Computed values

r²SCAN run on Pb₃MgSnS₅ (R3m) finished: formation energy from the elements = -0.79 eV/atom